Calculations on Mg3Rh2Pt (space group P-3m1) with DFT-r2SCAN yield an interband contribution to ε_2 at 0.5 eV of 35, an interband contribution to ε_2 at 0.75 eV of 22, an interband contribution to ε_2 at 1 eV of 15, an interband contribution to ε_2 at 1.25 eV of 14, an interband contribution to ε_2 at 1.5 eV of 20 and an interband contribution to ε_2 at 2 eV of 16.
With DFT-r2SCAN, we obtain for WRhPd (space group Cmcm) an interband contribution to ε_2 at 3 eV of 31 and an interband contribution to ε_2 at 5 eV of 10.
With DFT-r2SCAN, we obtain for Zn7Ga2 (space group P-31m) an interband contribution to ε_2 at 0.5 eV of 247, an interband contribution to ε_2 at 0.75 eV of 64, an interband contribution to ε_2 at 1 eV of 36, an interband contribution to ε_2 at 1.25 eV of 33, an interband contribution to ε_2 at 1.5 eV of 20 and an interband contribution to ε_2 at 2 eV of 11.
Calculations on Ni2Bi3 (space group R-3c) with DFT-r2SCAN yield an interband contribution to ε_2 at 3 eV of 16 and an interband contribution to ε_2 at 5 eV of 5.9.
With DFT-r2SCAN, we obtain for GdRhIn (space group P-62m) an interband contribution to ε_2 at 3 eV of 14 and an interband contribution to ε_2 at 5 eV of 6.8.
With DFT-r2SCAN, we obtain for Ca2Al3Si4 (space group Cmc21) an interband contribution to ε_2 at 3 eV of 19 and an interband contribution to ε_2 at 5 eV of 6.5.
Calculations on BaMg4 (space group I4/mmm) with DFT-r2SCAN yield an interband contribution to ε_2 at 0.5 eV of 46, an interband contribution to ε_2 at 0.75 eV of 42, an interband contribution to ε_2 at 1 eV of 46, an interband contribution to ε_2 at 1.25 eV of 41, an interband contribution to ε_2 at 1.5 eV of 30 and an interband contribution to ε_2 at 2 eV of 15.
With DFT-r2SCAN, we obtain for CaYGa2 (space group P4/mmm) an interband contribution to ε_2 at 0.5 eV of 16, an interband contribution to ε_2 at 0.75 eV of 23, an interband contribution to ε_2 at 1 eV of 20, an interband contribution to ε_2 at 1.25 eV of 20, an interband contribution to ε_2 at 1.5 eV of 19 and an interband contribution to ε_2 at 2 eV of 29.